Calculated properties

According to PBE, LaLuAl2O6 (space group I-42m) (-1% uniaxial strain along [110]) has a mean transverse strain of 0.265 %.

According to PBE, AlN3Sc2 (space group I4/mmm) (+3% strain applied along the [110] axis) has a mean transverse strain of -0.655 %.

According to PBE, ordered Cd0.2Hg0.8S (space group I-4m2) (+3% strain applied along the [110] axis) has a mean transverse strain of -1.252 %.

According to PBE, BrCl2Rb3 (space group P-6m2) (+1.2% strain applied along the [0001] axis) has a mean transverse strain of -0.309 %.

At the PBEsol level, WC-type NbN (space group P-6m2) (+1% uniaxial strain along [0001]) shows a mean transverse strain of -0.173 %.

At the PBE level, FeMnSe2 (space group P-3m1) (-0.8% strain applied along the [0001] axis) shows a mean transverse strain of 0.246 %.

At the r²SCAN level, PbSc2B2O7 (space group R32) (+1% uniaxial strain along [0001]) shows a mean transverse strain of -0.353 %.

According to PBE, ordered Hg0.5Mg0.5S (space group P3m1) (-1% strain applied along the [0001] axis) has a mean transverse strain of 0.299 %.

According to PBEsol, hexagonal barium chloride (-2% strain applied along the [0001] axis) has a mean transverse strain of 0.585 %.

According to r²SCAN, C5Si3Ti2 (space group R3m) (-0.8% strain applied along the [1-100] axis) has a mean transverse strain of 0.171 %.

According to r²SCAN, LaCu2Si2 (space group I4/mmm) (+1.5% uniaxial strain along [110]) has a mean transverse strain of -0.402 %.

At the PBE level, Sn2Si5C2Ge5 (space group R3m) (-1% uniaxial strain along [0001]) shows a mean transverse strain of 0.189 %.

At the PBE level, CN4Ti4V (space group R3m) (+0.5% strain applied along the [0001] axis) shows a mean transverse strain of -0.122 %.

At the PBEsol level, Bi2FeO6Ru (space group R3) (+3.6% strain applied along the [0001] axis) shows a mean transverse strain of -0.814 %.

According to PBEsol, Zr5HfCN5 (space group P3m1) (-1.5% uniaxial strain along [1-100]) has a mean transverse strain of 0.421 %.

According to PBEsol, ScAlO3 (space group R32) (+0.5% uniaxial strain along [0001]) has a mean transverse strain of -0.117 %.